PaPt3 (Pm-3m) was studied in r2SCAN, where its density equals 18.68 g/cm³, its energy above competing phases equals 172 meV/atom, its cohesive energy equals 6.77 eV/atom and its states at Fermi level equals 0.88 per eV per atom.